Within PBEsol, Fe-site Cu (CuFe) in SrFe2In3 (#63) (1 in 8) (remark: not the ground state) is found to have a density of states within about 0.4 eV of the Fermi energy of 0.830 states/eV per atom, a spin polarization around the Fermi energy of -44.19 %, a total spin magnetic moment of the cell of 14.28 μ_B and a max. atomic spin moment m_s of 2.319 μ_B.
Within SG4, Mg2NbRh4In (#123) is found to have a density of states within about 0.4 eV of the Fermi energy of 0.334 states/eV per atom.
Within SOGGA, moncheite (platinum ditelluride) (remark: doubtful: it relaxed to a cell whose proportions differ from the given one's by over 8%) is found to have a density of states within about 0.4 eV of the Fermi energy of 0.402 states/eV per atom.
Mg3CuAl3Ge2 (P31m) was studied in HSE06, where its density of states within about 0.4 eV of the Fermi energy equals 0.224 states/eV per atom.
Within HSE06+D3(BJ), a neutral Se-site vacancy (VSe) (site 2 of 3) in Pt5S2Se3Te5 (#156) (60-atom cell) is found to have a density of states within about 0.4 eV of the Fermi energy of 0.239 states/eV per atom.
Within HISS, Au-site Cd (CdAu) in Sc3PtAu2In3 (#157) (1 in 6) is found to have a density of states within about 0.4 eV of the Fermi energy of 0.270 states/eV per atom.
A neutral Nb vacancy (next to 5 Al, 7 Co and 4 Nb) in NbCoAl (Amm2) (36-atom cell) was studied in HSE06, where its density of states within about 0.4 eV of the Fermi energy equals 0.583 states/eV per atom.
Pd4GeSe8 (#119) was studied in PBEsol, where its density of states within about 0.4 eV of the Fermi energy equals 0.524 states/eV per atom.
A neutral C-site vacancy (VC) (next to 1 Mo, 2 Nb and 3 Ta) in Ta4NbMo2C7 (#8) (42-atom cell) was studied in GAM, where its density of states within about 0.4 eV of the Fermi energy equals 0.408 states/eV per atom.
Within r²SCAN+SOC, a neutral Sn-site vacancy (VSn) in YAu4Sn (#123) (24-atom cell) is found to have a density of states within about 0.4 eV of the Fermi energy of 0.372 states/eV per atom.
Pd-site In (InPd) in Y4Pd2Ag (#166) (1 in 8) was studied in PBEsol, where its density of states within about 0.4 eV of the Fermi energy equals 0.852 states/eV per atom.
Ti2AlC MAX phase (P63/mmc) was studied in LDA, where its density of states within about 0.4 eV of the Fermi energy equals 0.411 states/eV per atom.
Within r²SCAN+D3(BJ), Nb2TiC3 (C2/m) is found to have a density of states within about 0.4 eV of the Fermi energy of 0.317 states/eV per atom.
Within rev-vdW-DF2, neutral interstitial Ag (Ag(i)) in SrAg6Zn6 (#12) (26-atom cell) is found to have a density of states within about 0.4 eV of the Fermi energy of 0.310 states/eV per atom.
Within PBEsol, BaAu2GaSi (P4/nmm) is found to have a density of states within about 0.4 eV of the Fermi energy of 0.497 states/eV per atom.
Within HSE06, a neutral Ga-on-In antisite (2-fold site) in In2Ga6N7Sb (Pm) (32-atom cell) is found to have a density of states within about 0.4 eV of the Fermi energy of 0.085 states/eV per atom.
CrCo2Ni9 (P4/mmm) was studied in r2SCAN, where its density of states within about 0.4 eV of the Fermi energy equals 1.092 states/eV per atom, its spin polarization around the Fermi energy equals -41.91 % and its max. atomic spin moment m_s equals 2.435 μ_B.
La2Pd4GaAs3 (#115) was studied in r²SCAN+SOC, where its density of states within about 0.4 eV of the Fermi energy equals 0.442 states/eV per atom.
Within WC, Al substituting for Ga in Ti10Ga6N (P-31m) (16.7% Al) is found to have a density of states within about 0.4 eV of the Fermi energy of 0.955 states/eV per atom.
Within HSE06, a neutral La-on-Mg antisite (LaMg) in MgLa2Y (#99) (32-atom cell) is found to have a density of states within about 0.4 eV of the Fermi energy of 1.069 states/eV per atom.
Within r²SCAN+SOC, Zr substituting for Y in YCo2Ga2 (Cmme) (1 in 6) is found to have a density of states within about 0.4 eV of the Fermi energy of 0.672 states/eV per atom.
Ge-site Zn (ZnGe) (site 1 of 2) in Pt2Ge (#157) (1 in 18) was studied in AM05, where its density of states within about 0.4 eV of the Fermi energy equals 0.291 states/eV per atom.
Within r2SCAN, Al substituting for Mn in Ag4Mn3Te8 (R-3m) (1 in 6) is found to have a density of states within about 0.4 eV of the Fermi energy of 0.445 states/eV per atom, a spin polarization around the Fermi energy of 45.55 %, a total spin magnetic moment of the cell of 18.23 μ_B and a max. atomic spin moment m_s of 4.167 μ_B.
SrRh2Ga2 (#67) was studied in r²SCAN+D3(BJ)-ATM, where its density of states within about 0.4 eV of the Fermi energy equals 0.384 states/eV per atom.
Within HSE06, Ca2SnSb2 (#12) is found to have a density of states within about 0.4 eV of the Fermi energy of 0.276 states/eV per atom.
Within r²SCAN+rVV10, Ag-site Zn (ZnAg) (13-fold site) in Ag2Cu3 (#129) (1 in 16) is found to have a density of states within about 0.4 eV of the Fermi energy of 0.282 states/eV per atom.
Nd-site Gd (GdNd) in MgCu2-type NdPt2 (1 in 8) was studied in PBEsol, where its density of states within about 0.4 eV of the Fermi energy equals 2.189 states/eV per atom, its spin polarization around the Fermi energy equals 73.48 %, its total spin magnetic moment of the cell equals 29.88 μ_B and its max. atomic spin moment m_s equals 7.002 μ_B.
Pb substituting for Bi in Pd3Bi3Sb (R-3) (1 in 12) was studied in HSE06, where its density of states within about 0.4 eV of the Fermi energy equals 0.384 states/eV per atom.
Within BLYP, RuCoGaSi (#216) is found to have a density of states within about 0.4 eV of the Fermi energy of 0.452 states/eV per atom.
Within HSE06, Pd substituting for Ti in A15 Ti3Ir (Pm-3n) (1 in 24) is found to have a density of states within about 0.4 eV of the Fermi energy of 0.799 states/eV per atom.
Ba2Zn3TlSn4 (#115) was studied in PBEsol (remark: doubtful), where its density of states within about 0.4 eV of the Fermi energy equals 0.271 states/eV per atom.
A neutral Au-on-Zn antisite (site 1 of 3) in Ba2Au3Zn4Ge (P-4m2) (30-atom cell) was studied in r2SCAN, where its density of states within about 0.4 eV of the Fermi energy equals 0.408 states/eV per atom.